Calculated properties

a free-standing ZrO₂ slab (parent phase: polar orthorhombic Pca21, orientation: (100), cation layers: 6) (polar axis c, 2×1 cell, bare) was studied in one-shot HSE06 on r²SCAN+rVV10 orbitals and geometries (remark: this method missed its lab check; the k-mesh can miss a band edge), where its bulk-referenced ionization potential (average of the two surfaces) equals 8.53 eV.

Within one-shot HSE06 on r²SCAN+rVV10 orbitals and geometries, a free-standing (010) film of 5 cation layers cut from non-polar orthorhombic (Pbcn) Hf0.5Zr0.5O2 (indexed on a 4.9 × 5.7 × 5.2 Å cell, Hf and Zr in alternate planes, bare) (remark: this method missed its lab check; the k-mesh can miss a band edge) is found to have a bulk-based ionization potential (IP) of the surface with higher E_vac of 8.73 eV and an E_vac − E_VBM(bulk) on the side with the lower vacuum level of 8.50 eV.

Within HSE06 on r²SCAN+rVV10 geometries, a free-standing HfO₂ slab (parent phase: polar orthorhombic Pca21, orientation: (100), cation layers: 6) (polar axis c, with 2 HF taken up on each face per 25 Å² cell) (remark: not checked against measurements; sensitive to the arrangement of H; the k-mesh can miss a band edge) is found to have a mean IE of the two faces of 8.52 eV, an EA (average of both surfaces) of 2.31 eV and a calculated band gap E_g (counting any surface states) of 6.20 eV.